| formula | space group | system | method | remark | result |
|---|---|---|---|---|---|
| O3-sodium cobalt oxide | R3̄m | under an applied pressure of 10 GPa | GW (G₀W₀@PBE) | - | computed band gap 1.9 eV |
| LuNbS₆ | - | sheet, uniaxially strained in-plane by +1.5%, normal to a shortest lattice vector | PBEsol | - | transverse strain in the plane -0.125 % |
| HfSiO4 | Cmmm | +3% shear strain between [010] and [100] | GW (G₀W₀@PBE) | - | computed smallest direct gap 3.862 eV |
| FeIr3 | Pm-3m | - | revPBE | not the ground state | net magnetic moment 0.8 μB per atom |
| Ta₃Ag | Pm3̄m | - | r²SCAN | - | volume 18 Å³ per atom |
| MgPbSSe | P3m1 | - | GW (G₀W₀@PBE) | - | computed band gap 1.9 eV |
| Li₂ScTaRh₄ | R3̄m | - | MACE-MPA-0 (machine-learned potential) | without LO-TO splitting | highest zone-center phonon frequency 438 cm⁻¹ |
| VWO₅ | Pmn2₁ | - | MACE-MPA-0 (machine-learned potential) | without LO-TO splitting | highest zone-center phonon frequency 821 cm⁻¹ |